| crystal | space group | method | average volume per atom [Å3/atom] |
|---|---|---|---|
| SbAsTeSe2 | R3m | rev-vdW-DF2 | 27 |
| monoclinic GeSeS | P2_1/c, no. 14 | r2SCAN | 28 |
| trigonal Co6H | P-31m, no. 162 | r2SCAN | 9 |
| tetragonal LaEu4O5 | I4/mmm, no. 139 | r2SCAN | 16 |
| orthorhombic ZrMnSi | Pnma, no. 62 | r2SCAN | 16 |
| orthorhombic MnFe4Ge | Cmmm, no. 65 | r2SCAN | 12 |
| orthorhombic HfBi | Cmcm, no. 63 | r2SCAN | 25 |
| ScZr2Sb | I-4 | r2SCAN | 23 |
| monoclinic HfV2O6 | C2/m, no. 12 | r2SCAN+U | 14 |
| tetragonal NiRh2O4 | I4_1/amd, no. 141 | r2SCAN | 11 |
| monoclinic Ca2V3O8 | C2/m, no. 12 | HSE06 | 12 |
| tetragonal Rb2ZnGeTe4 | I-42m, no. 121 | r2SCAN | 35 |
| hexagonal Sc3Mo2Ge3 | P6_3/mcm, no. 193 | r2SCAN | 18 |
| tetragonal CeCoSb2 | P4/nmm, no. 129 | r2SCAN | 23 |
| CeSnOS2 | P4/nmm | r2SCAN | 21 |
| orthorhombic Hf4AlC2 | Cmcm, no. 63 | r2SCAN | 16 |